DFT results

Formula  Space group  Functional  Result
Ba3Rh7B2  R-3m  r²SCAN  imaginary part of the interband dielectric function at 0.5 eV 79; imaginary part of the interband dielectric function at 0.75 eV 54; imaginary part of the interband dielectric function at 1 eV 40; imaginary part of the interband dielectric function at 1.25 eV 31; imaginary part of the interband dielectric function at 1.5 eV 21; imaginary part of the interband dielectric function at 2 eV 16
Rh3Si  Pnma  r²SCAN  imaginary part of the interband dielectric function at 0.5 eV 98; imaginary part of the interband dielectric function at 0.75 eV 80; imaginary part of the interband dielectric function at 1 eV 70; imaginary part of the interband dielectric function at 1.25 eV 51; imaginary part of the interband dielectric function at 1.5 eV 35; imaginary part of the interband dielectric function at 2 eV 28
Sn4PTe2Se  P2/m, No. 10  r²SCAN+rVV10  imaginary part of the interband dielectric function at 0.5 eV 29; imaginary part of the interband dielectric function at 0.75 eV 9.0; imaginary part of the interband dielectric function at 1 eV 9.1; imaginary part of the interband dielectric function at 1.25 eV 28; imaginary part of the interband dielectric function at 1.5 eV 57; imaginary part of the interband dielectric function at 2 eV 49
La2SrB18  P4/mmm, No. 123  r²SCAN  imaginary part of the interband dielectric function at 3 eV 5.4; imaginary part of the interband dielectric function at 5 eV 8.7
ZrPuB4  P6/mmm, No. 191  r²SCAN  imaginary part of the interband dielectric function at 0.5 eV 24; imaginary part of the interband dielectric function at 0.75 eV 27; imaginary part of the interband dielectric function at 1 eV 30; imaginary part of the interband dielectric function at 1.25 eV 27; imaginary part of the interband dielectric function at 1.5 eV 29; imaginary part of the interband dielectric function at 2 eV 21
Ag2Sc3La  P4/mmm, No. 123  r²SCAN  imaginary part of the interband dielectric function at 0.5 eV 65; imaginary part of the interband dielectric function at 0.75 eV 44; imaginary part of the interband dielectric function at 1 eV 37; imaginary part of the interband dielectric function at 1.25 eV 27; imaginary part of the interband dielectric function at 1.5 eV 20; imaginary part of the interband dielectric function at 2 eV 16
MgRuGe  Pnma  r²SCAN  imaginary part of the interband dielectric function at 0.5 eV 41; imaginary part of the interband dielectric function at 0.75 eV 42; imaginary part of the interband dielectric function at 1 eV 34; imaginary part of the interband dielectric function at 1.25 eV 34; imaginary part of the interband dielectric function at 1.5 eV 25; imaginary part of the interband dielectric function at 2 eV 18
Zr5Sc4  I4/mmm, No. 139  r²SCAN  imaginary part of the interband dielectric function at 0.5 eV 100; imaginary part of the interband dielectric function at 0.75 eV 55; imaginary part of the interband dielectric function at 1 eV 39; imaginary part of the interband dielectric function at 1.25 eV 31; imaginary part of the interband dielectric function at 1.5 eV 24; imaginary part of the interband dielectric function at 2 eV 15
GaRhCoV  F-43m, No. 216  r²SCAN  imaginary part of the interband dielectric function at 3 eV 28; imaginary part of the interband dielectric function at 5 eV 10
SnIr4SrP2  P4/mmm, No. 123  r²SCAN  imaginary part of the interband dielectric function at 0.5 eV 85; imaginary part of the interband dielectric function at 0.75 eV 24; imaginary part of the interband dielectric function at 1 eV 12; imaginary part of the interband dielectric function at 1.25 eV 9.4; imaginary part of the interband dielectric function at 1.5 eV 14; imaginary part of the interband dielectric function at 2 eV 15
GaCuRh2  Fm-3m, No. 225  r²SCAN  imaginary part of the interband dielectric function at 3 eV 13; imaginary part of the interband dielectric function at 5 eV 5.5
AlRh2Sc  P4/mmm, No. 123  r²SCAN  imaginary part of the interband dielectric function at 3 eV 12; imaginary part of the interband dielectric function at 5 eV 15